Simulation summary

Formula	Space group	Theory	Reflectance at 450 nm [%]	Reflectance at 550 nm [%]	Reflectance at 633 nm [%]	Reflectance at 650 nm [%]
cubic Ba$_{4}$Si$_{23}$	Pm$\bar{3}$n, No. 223	r²SCAN	45	32	27	28
Ta4Nb4Pd	I4/mmm	r²SCAN	55	60	65	65
RhZnAl3	P21/c	r²SCAN	57	57	54	53
NbVW4	P4/mmm	r²SCAN	55	55	57	58
tetragonal Ti$_{4}$WPd$_{3}$	P4/mmm, No. 123	r²SCAN	45	53	56	56
orthorhombic BaCu$_{2}$Si$_{2}$	Cmcm, No. 63	r²SCAN	44	47	53	54
tetragonal FeRu	P4/mmm, No. 123	r²SCAN	63	63	64	64
tetragonal Ba$_{2}$Pd$_{3}$InGa$_{4}$	P$\bar{4}$m2, No. 115	r²SCAN	52	63	63	63
Co2MnGe	P4/mmm	r²SCAN	54	48	48	49
monoclinic Ba$_{2}$CuSb$_{2}$	C2/m, No. 12	r2SCAN+rVV10	39	42	42	42
tetragonal ThCu$_{2}$Ge$_{2}$	I4/mmm, No. 139	r²SCAN	54	54	51	51
orthorhombic AgGeTe$_{2}$	Pmn2$_{1}$, No. 31	r2SCAN+rVV10	35	37	38	38